First-principles data

Within DD-PBE0 on HSE06 geometries, Se substituting for O (Se_O) in IGZO (P2/m, #10) (Ga and Zn ordered in rows, charge +1, spin 1/2, on the O site with 2 Ga and 2 Zn at a mean 2.03 Å, about Cs symmetry, nucleus: In with 6 O at 2.12 to 2.27 Å, 3.44 Å from the atom with the most spin) (remark: this charge is never the stable one) is found to have a quadrupolar coupling constant C_Q of ¹¹⁵In of 176 MHz and an integrated spin magnetization in the atom's Voronoi volume of -0.001 electrons.

The O–Si complex (O_i–Si_In) in cubic indium oxide (charge +2, spin 1/2, on the In site with 6 O at a mean 2.19 Å, about C1 symmetry, nucleus: In with 6 O at 2.10 to 2.31 Å, 3.22 Å from the atom with the most spin) was studied in HSE06 hybrid DFT, where its quadrupolar coupling constant C_Q of ¹¹⁵In equals 203 MHz, its η_Q equals 0.29, its integrated spin magnetization in the atom's Voronoi volume equals 0.001 electrons, its PAW-sphere s spin population of the atom equals -0.001 electrons and its d contribution to the site's PAW-sphere spin magnetisation equals 0.002 electrons.

Within HSE06 hybrid DFT, the vacancy–In complex (v_O–In_Hf) in monoclinic hafnium oxide (charge 0, spin 1/2, on the O site with 3 Hf at a mean 2.08 Å, about C1 symmetry, nucleus: In with 5 O at 2.12 to 2.32 Å, part of the defect and with the most spin) (remark: this charge is never the stable one) is found to have a quadrupolar coupling constant C_Q of ¹¹⁵In of -132 MHz, a η_Q of 0.79, an integrated spin magnetization in the atom's Voronoi volume of 0.330 electrons, a PAW-sphere s spin population of the atom of 0.104 electrons, a PAW-sphere p spin population of the atom of 0.060 electrons and a d contribution to the site's PAW-sphere spin magnetisation of 0.015 electrons.